Q: What does r2SCAN+U give for Fr2PuCl6 (P-3m1)?
A: The Pu 6d PDOS per atom integrated over occupied states is 2.3, the Pu 5f PDOS per atom integrated over occupied states is 4.8, the Pu 5f-band center vs. VBM (occupied states) is -1.43 eV, the Cl 3p PDOS per atom integrated over occupied states is 5.4 and the Cl 3p-band center vs. VBM (occupied states) is -1.27 eV.

Q: What does r2SCAN meta-GGA give for Sc3Rh2IrSn3 (P-62m)?
A: The Sc 3d PDOS per atom integrated over occupied states is 1.8, the occupied Sc 3d band centre relative to EF is -2.04 eV, the Rh 4d PDOS per atom integrated over occupied states is 8.5, the occupied Rh 4d band centre relative to EF is -2.30 eV, the Ir 5d PDOS per atom integrated over occupied states is 8.2 and the occupied Ir 5d band centre relative to EF is -2.85 eV.

Task: estimate the r2SCAN meta-GGA result for Ca3GeSi2O9 (P-1).
Answer: O 2p PDOS per atom integrated over occupied states 5.2 and O 2p-band center vs. VBM (occupied states) -1.92 eV

Task: estimate the r2SCAN+rVV10 result for Ba3Sn2As4 (C2/c).
Answer: Ba 5p PDOS per atom integrated over occupied states 6.0, Ba 5p-band center vs. VBM (occupied states) -13.17 eV, Sn 5s PDOS per atom integrated over occupied states 1.3, Sn 5s-band center vs. VBM (occupied states) -7.60 eV, Sn 5p PDOS per atom integrated over occupied states 2.4 and As 4s PDOS per atom integrated over occupied states 1.7

Task: estimate the r2SCAN meta-GGA result for Sr3Pd2Ge3 (Cmcm).
Answer: Pd 4d PDOS per atom integrated over occupied states 9.4, occupied Pd 4d band centre relative to EF -3.23 eV, Ge 4s PDOS per atom integrated over occupied states 1.7, occupied Ge 4s band centre relative to EF -8.16 eV, Ge 4p PDOS per atom integrated over occupied states 3.4 and occupied Ge 4p band centre relative to EF -1.97 eV

Q: What does r2SCAN meta-GGA give for Nb6MnAs2 (P-62m)?
A: The As 4p PDOS per atom integrated over occupied states is 3.5 and the occupied As 4p band centre relative to EF is -4.91 eV.

Q: What does r2SCAN meta-GGA give for DyHg2 (P6/mmm)?
A: The Dy 5d PDOS per atom integrated over occupied states is 2.5, the occupied Dy 5d band centre relative to EF is -2.34 eV, the Hg 5d PDOS per atom integrated over occupied states is 9.9 and the occupied Hg 5d band centre relative to EF is -7.91 eV.

Q: What does r2SCAN meta-GGA give for Mo4Rh3Pt2 (C2/m)?
A: The Mo 4d PDOS per atom integrated over occupied states is 5.1, the occupied Mo 4d band centre relative to EF is -2.84 eV, the Rh 4d PDOS per atom integrated over occupied states is 8.2, the occupied Rh 4d band centre relative to EF is -3.12 eV, the Pt 5d PDOS per atom integrated over occupied states is 8.8 and the occupied Pt 5d band centre relative to EF is -4.28 eV.

Task: estimate the r2SCAN+rVV10 result for TlGdTe2 (R-3m).
Answer: Te 5s PDOS per atom integrated over occupied states 1.7, Te 5s-band center vs. VBM (occupied states) -11.10 eV, Te 5p PDOS per atom integrated over occupied states 4.5 and Te 5p-band center vs. VBM (occupied states) -2.57 eV

Q: What does r2SCAN meta-GGA give for Ti3NSe (Cmcm)?
A: The Ti 3d PDOS per atom integrated over occupied states is 2.9, the occupied Ti 3d band centre relative to EF is -2.35 eV, the N 2p PDOS per atom integrated over occupied states is 4.2, the occupied N 2p band centre relative to EF is -5.44 eV, the Se 4p PDOS per atom integrated over occupied states is 4.5 and the occupied Se 4p band centre relative to EF is -6.03 eV.

Q: What does r2SCAN meta-GGA give for Sr4AuIn (C2/c)?
A: The Au 5d PDOS per atom integrated over occupied states is 9.9, the occupied Au 5d band centre relative to EF is -4.69 eV, the In 5s PDOS per atom integrated over occupied states is 1.7, the occupied In 5s band centre relative to EF is -5.15 eV, the In 5p PDOS per atom integrated over occupied states is 3.6 and the occupied In 5p band centre relative to EF is -0.94 eV.

Task: estimate the r2SCAN+rVV10 result for Au2HfTe3 (P21/m).
Answer: Au 5d PDOS per atom integrated over occupied states 9.6, occupied Au 5d band centre relative to EF -5.42 eV, Hf 5d PDOS per atom integrated over occupied states 3.0, occupied Hf 5d band centre relative to EF -3.66 eV, Te 5s PDOS per atom integrated over occupied states 1.8 and occupied Te 5s band centre relative to EF -11.99 eV

Q: What does r2SCAN+U+rVV10 give for Cs4MnAs2Cl12 (R-3m)?
A: The As 4p PDOS per atom integrated over occupied states is 2.2, the Cl 3p PDOS per atom integrated over occupied states is 5.5 and the Cl 3p-band center vs. VBM (occupied states) is -2.51 eV.

Q: What does r2SCAN meta-GGA give for MgAg3Ga2 (Cmmm)?
A: The Ag 4d PDOS per atom integrated over occupied states is 9.8, the occupied Ag 4d band centre relative to EF is -5.32 eV, the Ga 4s PDOS per atom integrated over occupied states is 1.4, the occupied Ga 4s band centre relative to EF is -6.24 eV, the Ga 4p PDOS per atom integrated over occupied states is 2.6 and the occupied Ga 4p band centre relative to EF is -3.44 eV.

Q: What does r2SCAN+U+rVV10 give for KCoMnCl5 (C2/c)?
A: The Cl 3p PDOS per atom integrated over occupied states is 5.7 and the Cl 3p-band center vs. VBM (occupied states) is -2.23 eV.

Q: What does r2SCAN meta-GGA give for Nb3V8Sn (P3m1)?
A: The Sn 5p PDOS per atom integrated over occupied states is 3.1 and the occupied Sn 5p band centre relative to EF is -3.54 eV.